LiZn2GaS4 in I-42m, under 15 GPa by PBEsol (remark: without LO-TO splitting) => maximum zone-center phonon frequency (no LO-TO splitting) 580 cm-1
Ta4Pt in R-3m by AM05 => volume per atom 17 Å^3/atom
RbMgBi in P4/nmm, (110)-plane biaxial strain: -2.25% by TPSS => computed bandgap 0.5 eV
strontium orthosilicate (Sr2SiO4) in P21/m by MS-B86bl => volume per atom 16 Å^3/atom
ScBi2SbS6 in P1, uniaxial ε_[001] = +2.4%, ε_⊥ = 0 by PBEsol (remark: without LO-TO splitting) => maximum zone-center phonon frequency (no LO-TO splitting) 326 cm-1
gallium phosphide (GaP) in P42/mnm by r²SCAN => mass per unit volume 3.913 g/cc, mean distance to the closest neighbouring atom 2.342 Å, a 6.655 Å, c-axis lattice parameter 3.859 Å, mean Ga–neighbor distance (4 nearest neighbors) 2.366 Å [experiment: GaP (sphalerite, F-43m): density = 4131 kg/m³]
MgZn2Sn3O6 in Fmm2 by PBEsol => volume per atom 16 Å^3/atom
MgYAl in P63/mmc by PBEsol => ΔE_f -0.3 eV atom⁻¹
Ca4GaP in P4/mmm by PBEsol (remark: without LO-TO splitting) => maximum zone-center phonon frequency (no LO-TO splitting) 207 cm-1
Ga2AlP2N in I-4m2 by PET-OMAD-S (machine-learned potential) (remark: without LO-TO splitting) => maximum zone-center phonon frequency (no LO-TO splitting) 508 cm-1
Sn2Ge3SeTe4 in Imm2 by LDA (remark: doubtful: it includes the strain energy of another functional's geometry) => ΔE_f -0.1 eV atom⁻¹
SrB2Se4 in Cccm by PBEsol => ΔE_f -0.7 eV atom⁻¹